Calculated properties

HSE06 hybrid DFT predicts that Al on the Hf site (Al_Hf) in ferroelectric orthorhombic hafnium(IV) oxide (overall spin moment 2 μB when the defect charge is +1, 1 μB when it is 0) (remark: the same atoms are lower as another defect; such values missed their lab check) has an effective phonon energy (charge +1, along the +1/0 configuration coordinate) of 28 meV, a relaxation energy (charge 0, from the geometry of charge +1) of 1.32 eV, a Huang Rhys factor (charge 0, from the geometry of charge +1) of 36, an effective phonon energy (charge 0, along the +1/0 configuration coordinate) of 31 meV and an emission width at 0 K (electron capture at charge +1) of 0.55 eV.

HSE06 hybrid DFT predicts that the H interstitial neighboring Cu on the Ga site (H_i–Cu_Ga) in zincblende gallium monoarsenide (overall spin moment 1 μB when the defect charge is 0, 0 μB when it is -1) (remark: such values missed their lab check) has an effective phonon energy (charge 0, along the 0/-1 configuration coordinate) of 12 meV, a relaxation energy (charge -1, from the geometry of charge 0) of 0.09 eV, a Huang Rhys factor (charge -1, from the geometry of charge 0) of 6.2, an effective phonon energy (charge -1, along the 0/-1 configuration coordinate) of 14 meV and an emission width at 0 K (electron capture at charge 0) of 0.10 eV.

HSE06 hybrid DFT gives Al on Si's site next to Al on Si's site in 4H-SiC (P63mc) (on the quasi-cubic site of Si and the quasi-cubic site of Si, net spin 2 μB at charge 0 and 1 μB at charge -1, in a metastable form at charge -1) (remark: the spin is unsure; such values missed their lab check) an effective phonon energy (charge 0, along the 0/-1 configuration coordinate) of 48 meV, a relaxation energy (charge -1, from the geometry of charge 0) of 0.14 eV, a Huang Rhys factor (charge -1, from the geometry of charge 0) of 1.6, an effective phonon energy (charge -1, along the 0/-1 configuration coordinate) of 60 meV and an emission width at 0 K (electron capture at charge 0) of 0.28 eV.